r2SCAN+rVV10 run on unsupported 8-cation-layer Hf0.5Zr0.5O2 (-101) slab cleaved from the monoclinic P21/c phase, Hf planes alternating with Zr planes, H2O coverage: 5 per 35 Å² cell on each face (remark: not checked against measurements) finished: mean cation Bader charge in cation layer 1 (counted from the surface, mean of both faces) = 2.68 e, mean cation Bader charge in cation layer 2 (counted from the surface, mean of both faces) = 2.66 e, mean cation Bader charge in cation layer 3 (counted from the surface, mean of both faces) = 2.66 e, mean cation Bader charge in cation layer 4 (counted from the surface, mean of both faces) = 2.66 e